Simulation summary

According to rev-vdW-DF2, the reaction cyclo[CCHCH(O)CHCH]* → cyclo[CCCH(O)CHCH]* + H* on Ru(10-11) (remark: this method missed its lab check) has an activation energy (E$_a$) relative to the adsorbed reactant state of 0.90 eV.
According to RPBE//rev-vdW-DF2, the loss of one H atom from adsorbed NH$_3$ to the Mo(110) surface, leaving NH$_2$* and H*, at a CH$_2$CHCH$_2$ precoverage of 1.8 per nm² (supercell area of 1.12 nm²) has an activation energy (E$_a$) relative to the adsorbed reactant state of 0.77 eV, a reverse barrier referenced to the products adsorbed separately of 1.62 eV and a change in apparent activation energy relative to the clean surface, both measured from the gas phase of 0.05 eV.